Within LDA+SOC, 4H-germanium carbide (-1% biaxial strain parallel to (0001)) is found to have an electron effective mass of 0.40 m_0.
Ga2In2SeTe3 (Fmm2) (-3% biaxial strain parallel to (100)) was studied in DFT-PBE, where its cell volume per atom equals 28.7 Å³/atom.
ordered Hf0.5Zr0.5O2 (P-4m2) (under uniaxial strain of +1% in the [110] direction) was studied in DFT-PBE, where its E_strained − E_unstrained equals 1.331 meV per atom and its uniaxial stress σ (positive in tension) equals 4.027 GPa.
ordered Ta1.5Nb0.5Se5 (Cm) was studied in MACE-MPA-0 (machine-learned potential) (remark: without LO-TO splitting), where its highest phonon wavenumber at q = 0 (without LO–TO splitting) equals 259 cm-1.
AsGaInP (P3m1) (+2% biaxial strain parallel to (0001)) was studied in SevenNet-l3i5 (machine-learned potential), where its cell volume per atom equals 25.9 Å³/atom.
Within HSE06@PBE, SSeSn (P-3m1) (+1.5% biaxial strain parallel to (0001)) is found to have a computed Eg (direct) of 1.556 eV.
Within PET-OMAD-S (machine-learned potential), ordered W0.5Mo0.5N (Pmm2) is found to have a cell volume per atom of 10.0 Å³/atom.
Within DFT-PBEsol, 4H-SiC (P63mc) (+1.5% biaxial strain in the (0001) plane) is found to have a strain along the (0001) plane normal of -0.304 %.